First-principles data

* trigonal Sr3HfV2O9 [P-3m1]: r²SCAN energy of formation -3.22 eV/atom